Simulation summary

Formula & Space group & Method & 5p orbital population per Cs atom (occupied states) & Centre of gravity of the occupied Cs 5p states with respect to the top of the valence band [eV] & 3d orbital population per Mn atom (occupied states) & Centre of gravity of the occupied Mn 3d states with respect to the top of the valence band [eV] & 3p orbital population per P atom (occupied states) & Centre of gravity of the occupied P 3p states with respect to the top of the valence band [eV] \\
\hline
CsMnPO₃F₃ & P2₁, no. 4 & r2SCAN+U & 6.0 & -6.20 & 4.8 & -3.33 & 1.0 & -5.72 \\